First-principles data

## OH-terminated m-HfO₂(001) (7.6 bridging OH nm⁻²), Hf atom (in C2H6HfN; bonded to N, and to 4 O of the surface) of the adsorbed product of the step O-H* + (O)2Hf(NMe2)2* → (O)3Hf(NMe2)* + HNMe2 (earlier: Hf(NMe2)4 binds at O-H and loses NMe2 as HNMe2, then the grafted group loses NMe2 as HNMe2 to another O-H), coverage = 0.95/nm2
r2SCAN ΔSCF on r2SCAN+rVV10 geometries results
remark: its lab check passed, but had no case like this; its calibration, in a metal, may not carry over; the product may have lower forms; less sure for a transition metal in a compound
core-level Hf 4f7/2 binding energy (from the vacuum level of the adsorbate-free surface, calibrated to one measured line): 20.44 eV